compound; symmetry; case; method; remark; surface formation energy [J/m^2]
CrWNb2C2; P4mm; (110) facet, 11.1 Å thick; BLYP; doubtful: it includes the strain energy of another functional's geometry; 1.70
PtTl2Cl5Br; I4mm; (100) facet, 6.9 Å thick; MACE-MPA-0 (machine-learned potential); -; 0.07
YMg5; P4/mmm; (101) facet, 16.7 Å thick; r2SCAN+D3(BJ); -; 1.10
Fe2LuSi2; I4/mmm; (100) facet, 5.8 Å thick; GGA-PBEsol; -; 2.66
FeCu8; I4/mmm; (100) surface, 7.6 Å film; HSE; "not the ground state; doubtful: it includes the strain energy of another functional's geometry"; 1.51
Zn2Hg3Te5; Imm2; (100) facet, 4.5 Å thick; optB88-vdW; doubtful: it includes the strain energy of another functional's geometry; 0.25
ScTi2Ga4; I4/mmm; (101) surface, 16.6 Å film; HISS; doubtful: it includes the strain energy of another functional's geometry; 1.62
InCuPdTi; F-43m; (110) facet, 4.4 Å thick; r²SCAN; -; 1.45